Crystal  System  Theory  Remark  Result
Si46N32C26H28 model of a-SiCN:H at 21 at% H  reaction Si-H + H2 → Si-H + H2 of one molecule with one Si-H bond, at one 1.47 Å bond picked for a low transition state, with the attacked Si bonded to 1 H, 2 N and 1 C, and the leaving H to 1 Si, before the molecule comes  r²SCAN+rVV10  the glass is a bond-switching model  partial charge of the attacked silicon from Bader analysis 2.86 e; QTAIM charge of the leaving H atom -0.67 e
a-SiOC (9 at.% C, H-free, Si42C10O64 supercell)  reaction Si-O + HBr → Si-Br + H-O of one molecule with one Si-O bond, at one 1.67 Å bond picked for a low product, with the attacked Si bonded to 4 O, and the leaving O to 2 Si at an angle of 133° to the bond, in the product  r²SCAN+rVV10  the glass is a bond-switching model  partial charge of the attacked silicon from Bader analysis 3.13 e; QTAIM charge of the leaving O atom -1.44 e; q_Bader(Br of the molecule) -0.67 e; Bader charge on the transferred H atom 0.64 e
borophosphosilicate glass (Si28B6P4O75, B:P:Si = 3:2:14)  reaction Si-O + CH3OH → Si-OCH3 + H-O of one molecule with one Si-O bond, at one 1.61 Å bond picked as typical, with the attacked Si bonded to 4 O, and the leaving O to 2 Si at an angle of 137° to the bond, before the molecule comes  r²SCAN+rVV10  the glass is a bond-switching model  partial charge of the attacked silicon from Bader analysis 3.27 e; QTAIM charge of the leaving O atom -1.63 e
HfSiO4 (amorphous)  reaction Si-O + CH3OH → Si-OCH3 + H-O of one molecule with one Si-O bond, at one 1.63 Å bond picked as typical, with the attacked Si bonded to 4 O, and the leaving O to 1 Si and 1 Hf at an angle of 137° to the bond, at the transition state  r²SCAN+rVV10  a learned potential made the glass; other bonds change too; the highest of 2 saddles; the attacked bond doesn't fully break; a higher saddle may lie on the way  partial charge of the attacked silicon from Bader analysis 3.23 e; QTAIM charge of the leaving O atom -1.49 e; q_Bader(O of the molecule) -1.43 e; Bader charge on the transferred H atom 0.66 e
Zn2SiO4 (amorphous)  reaction Si-O + H2 → Si-H + H-O of one molecule with one Si-O bond, at one 1.61 Å bond picked as typical, with the attacked Si bonded to 4 O, and the leaving O to 1 Si and 2 Zn at angles of 118° and 148° to the bond, in the product  r²SCAN+rVV10  a learned potential made the glass; reducing the cations instead may be far more favourable; the attacked bond doesn't fully break  partial charge of the attacked silicon from Bader analysis 3.12 e; QTAIM charge of the leaving O atom -1.38 e; net atomic charge of the molecule's attacking H from Bader analysis -0.67 e; Bader charge on the transferred H atom 0.63 e
CaMgSi2O6 (amorphous)  reaction Si-O + HF → Si-F + H-O of one molecule with one Si-O bond, at one 1.6 Å bond picked for a low transition state, with the attacked Si bonded to 4 O, and the leaving O to 1 Si and 2 Ca at angles of 94° and 134° to the bond, with the molecule beside it, before it reacts  r²SCAN+rVV10  a learned potential made the glass; other bonds change too  partial charge of the attacked silicon from Bader analysis 3.22 e; QTAIM charge of the leaving O atom -1.58 e; q_Bader(F of the molecule) -0.80 e; Bader charge on the transferred H atom 0.69 e
amorphous SiOCN with 11% H (modelled as Si40O40N18C10H14)  reaction Si-C + H2S → Si-SH + H-C of one molecule with one Si-C bond, at one 1.88 Å bond picked as typical, with the attacked Si bonded to 2 O, 1 N and 1 C, and the leaving C to 2 H and 2 Si at angles of 106°, 106° and 129° to the bond, before the molecule comes  r²SCAN+rVV10  the glass is a bond-switching model  partial charge of the attacked silicon from Bader analysis 3.11 e; QTAIM charge of the leaving C atom -1.49 e